DFT results

r2SCAN predicts that the (110) face of Ga5Bi3O12 [No. 230] has a surface energy σ of 1.28 J/m^2.

r2SCAN gives the (001) face of AgPd9Ta2 [No. 123] a surface energy σ of 1.47 J/m^2.

r2SCAN gives the (10-1) face of MoTiS3 [No. 11] a surface energy σ of 0.23 J/m^2.

r2SCAN+rVV10 gives the (30-1) face of GaIn2BiS6 [No. 11] a surface energy σ of 0.43 J/m^2.

r2SCAN gives the (110) face of iron disilicide [No. 225] (remark: perhaps lowered by a distortion) a surface energy σ of 1.54 J/m^2.

r2SCAN gives the (10-11) face of GaCo4Ge3 [No. 146] a surface energy σ of 1.41 J/m^2.

r2SCAN+rVV10 predicts that the (112) face of BeAg2SiS4 [No. 82] has a surface energy σ of 0.73 J/m^2.

r2SCAN gives the (100) face of Cu2PS4 [No. 121] a surface energy σ of 0.32 J/m^2.

r2SCAN+U gives the (10-13) face of CrGdTeO6 [No. 163] (remark: may be polar) a surface energy σ of 1.34 J/m^2.

r2SCAN predicts that the (211) surface of Zn3BeSe4 [P-43m] has a surface energy σ of 0.66 J/m^2.

r2SCAN+rVV10 gives the (100) face of cadmium titanate [No. 33] a surface energy σ of 1.27 J/m^2.

r2SCAN predicts that the (210) face of Ga2CoFe5 [No. 115] has a surface energy σ of 2.20 J/m^2.

r2SCAN gives the (10-1) surface of Ba7Sr8NiO16 [C2/m] (remark: perhaps lowered by a distortion) a surface energy σ of 0.44 J/m^2.

r2SCAN gives the (100) face of Si2BAs [No. 122] a surface energy σ of 1.57 J/m^2.

r2SCAN+rVV10 gives the (010) face of GaZr2Y [No. 63] a surface energy σ of 1.02 J/m^2.

r2SCAN+rVV10 gives the (011) face of CaKAsTe3 [No. 14] a surface energy σ of 0.32 J/m^2.

r2SCAN predicts that the (111) face of CdYCaNaF8 [No. 119] has a surface energy σ of 0.58 J/m^2.

LDA predicts that the (010) face of Ni2Hf3Si3 [No. 63] (spin-unpolarized) has a surface energy σ of 2.32 J/m^2.

r2SCAN predicts that the (10-2) face of GaSrSbO5 [No. 15] has a surface energy σ of 1.29 J/m^2.

r2SCAN predicts that the (110) surface of OsSe2 [Pnnm] has a surface energy σ of 1.29 J/m^2.

r2SCAN gives the (112) face of Au3RhZr2 [No. 99] a surface energy σ of 1.67 J/m^2.

r2SCAN gives the (01-15) face of α-bismuth a surface energy σ of 0.30 J/m^2. In the lab, Bi (phase not stated) shows a mean surface energy of 0.55 J/m² (523 K, approximate value).

r2SCAN gives the (211) surface of D03 Fe3Co [Fm-3m] a surface energy σ of 2.79 J/m^2.

r2SCAN gives the (10-14) face of Cr2Ta2C3 [No. 166] a surface energy σ of 2.15 J/m^2.

r2SCAN gives the (100) surface of CeN [Fm-3m] a surface energy σ of 0.90 J/m^2.

r2SCAN gives the (0001) face of Mn2Ge [No. 194] a surface energy σ of 1.25 J/m^2.

r2SCAN predicts that the (12-1) surface of Bi15SbO24 [P1] has a surface energy σ of 0.19 J/m^2.

r2SCAN+rVV10 predicts that the (001) surface of MgSnN2 [Pna21] (remark: may be polar) has a surface energy σ of 2.38 J/m^2.

r2SCAN predicts that the (11-22) surface of KAuTe [P63/mmc] has a surface energy σ of 0.28 J/m^2.

r2SCAN gives the (211) face of AgBS2 [No. 122] a surface energy σ of 0.33 J/m^2.

r2SCAN gives the (211) face of SnZn12Mg3S16 [No. 217] a surface energy σ of 0.59 J/m^2.

r2SCAN gives the (311) surface of orthorhombic YF3 [Pnma] a surface energy σ of 0.95 J/m^2.